Simulation summary

crystal & symmetry & system & measured & theory & formation energy per atom [eV atom⁻¹] \\
\hline
RhPt₃O₅ & Pnma & - & - & DFT (r2SCAN) & -0.63 \\
GaSb₃O₆ & P-1 & - & - & r2SCAN+rVV10 & -1.51 \\
Co₂BPSe₆ & P-1 & - & - & r2SCAN+rVV10 & -0.26 \\
FeF3 & P63/mmc & - & FeF3 (R-3c): formation enthalpy = -1042.3 kJ/mol (298 K) & r2SCAN+U & -2.48 \\
Fe₅Si₃ & Cmmm & - & Fe5Si3 (P63/mcm): formation enthalpy = -0.3171 eV/atom & DFT (r2SCAN) & -0.21 \\
BiYS₃ & C2 & nonmagnetic calculation & - & r2SCAN+rVV10 & -1.37 \\
Zr₂Mn₂YLi₃N₆ & Pc & - & - & DFT (r2SCAN) & -1.18 \\
VNbO₅ & C2/m & - & - & DFT (r2SCAN) & -2.63 \\
Co₃MnSm₂Si₄ & P-4m2 & - & - & DFT (r2SCAN) & -0.69 \\
GaPd₇Mn₁₃ & C2 & - & - & DFT (r2SCAN) & -0.38 \\
Au₃Ni₂Y & Cm & - & - & DFT (r2SCAN) & -0.46 \\
Pd₂NiO₃ & Pm & - & - & DFT (r2SCAN) & -0.70 \\
Ga₃SbAs₂ & I-4m2 & - & - & r2SCAN+rVV10 & -0.34 \\
SeO₂ & P2₁/m & nonmagnetic calculation & SeO2 (tetragonal, P42/mbc): formation enthalpy = -225.4 kJ/mol (298.15 K) & r2SCAN+rVV10 & -0.69 \\
Be₆SiC₄ & P-4m2 & - & - & DFT (r2SCAN) & -0.26 \\
MgCu2Ag & P4mm & - & - & DFT (r2SCAN) & -0.08 \\